First-principles data

When ordered Sn0.125Ge0.125Si0.75 [Pm] (+1.5% uniaxial strain along [010]) is calculated with HSE (remark: doubtful: the step to a band edge, which was taken from another method's bands, may not hold here), the theoretical Eg (direct) is 0.917 eV.

We ran PBE+D3(BJ) on TaTe2 [P63/mmc] and found that its electronic DOS in a window of about ±0.2 eV centered on the Fermi energy is 0.936 states/eV per atom and its relative total energy (C2/m phase taken as zero) is 49.51 meV per atom.

We ran LDA on ordered Cd0.4Mg0.6S0.6Se0.4 [R3m] and found that its average volume per atom is 24.5 Å³ per atom.

We ran SCAN on MgCdZn2Te4 [P-4m2] and found that its electron effective mass is 0.12 m0.

We ran GFN1-xTB (tight binding) on Al3P2As [P3m1] (-1.5% uniaxial strain along [0001]) (remark: without LO-TO splitting) and found that its highest phonon wavenumber at q = 0 (without LO–TO splitting) is 426 cm⁻¹.

We ran HSE06@PBE on a two-dimensional (2D) nanosheet of MoS2 (moly disulfide) (+1.6% uniaxial strain in its plane, at right angles to a shortest lattice vector, other dimensions held) and found that its electron affinity χ is 3.84 eV.

We ran rev-vdW-DF2 on Sc2GeSb2S7 [P-3m1] and found that its formation energy from the elements is -1.03 eV atom⁻¹.

We ran GGA-PBEsol on Co2ZrSi2 [I4/mmm] and found that its ρλ product along [001] is 8.260 10⁻¹⁶ Ω m².